First-principles data

compound; space group; case; method; remark; result
monoclinic C₆Cl₄O₆Ru₂; C2/m, monoclinic; under an applied pressure of 2 GPa; rVV10; doubtful; hole effective mass (harmonic mean over directions) 4.351 m_e
triclinic Rb₂TeSeS₄; P1, triclinic; -; HSE; doubtful; hole effective mass (harmonic mean over directions) 1.644 m_e
Mo2O2ICl7; P1; at 0.5 GPa; LDA; doubtful; hole effective mass (harmonic mean over directions) 2.246 m_e
rhombohedral Cd₆ZnS₂Se₅; R3m, rhombohedral; -3.6% biaxial strain parallel to (0001); GGA-PBEsol; -; "hole effective mass (harmonic mean over directions) 0.186 m_e; strain energy 21.07 meV/atom; mean biaxial stress (tension positive) -3.455 GPa"
cubic C₄H₁₂Br₄FeAs; F4̄3m, cubic; -; r²SCAN+rVV10; -; "hole effective mass (harmonic mean over directions) 1.141 m_e; maximum local spin moment 3.859 Bohr magnetons"
orthorhombic Si₂CN₄; Aea2, orthorhombic; -; WC; doubtful; hole effective mass (harmonic mean over directions) 1.843 m_e
monoclinic K₄Pt₂Te₃Se; Cm, monoclinic; +1.6% biaxial strain parallel to (100); r²SCAN; -; "hole effective mass (harmonic mean over directions) 1.427 m_e; strain energy 3.202 meV/atom; mean biaxial stress (tension positive) 1.030 GPa"
triclinic C₁₁H₈BrN₃O; P1̄, triclinic; under an applied pressure of 1 GPa; LDA; doubtful; hole effective mass (harmonic mean over directions) 2.177 m_e
okayamalite (Ca₂B₂SiO₇); -; -2% [100] uniaxial strain; LDA; doubtful; hole effective mass (harmonic mean over directions) 3.220 m_e
orthorhombic C₂N₂S; Pbca, orthorhombic; -; rVV10; -; hole effective mass (harmonic mean over directions) 2.606 m_e
monoclinic C₇H₅As; Pc, monoclinic; -; LDA; doubtful; hole effective mass (harmonic mean over directions) 2.277 m_e
trigonal Hf₄ZrS₆Se₄; P3m1, trigonal; under an applied pressure of 2 GPa; r²SCAN+D3(BJ); -; hole effective mass (harmonic mean over directions) 0.405 m_e
monoclinic Bi₂YInO₆ (bismuth yttrium indium oxide); Pc, monoclinic; -1.2% biaxial strain parallel to (001); r²SCAN; doubtful; hole effective mass (harmonic mean over directions) 2.224 m_e
orthorhombic Hf₂N₂Se; Immm, orthorhombic; -; r²SCAN; -; "hole effective mass (harmonic mean over directions) 0.391 m_e; median optical excitation energy 5.486 eV; total energy with respect to the P63/mmc structure 29.98 meV/atom"
Ba2HfSe4; P21/m; -; GGA-PBEsol; -; hole effective mass (harmonic mean over directions) 1.146 m_e
ZnNiO2; Pmmm; -; r²SCAN; doubtful; hole effective mass (harmonic mean over directions) 1.050 m_e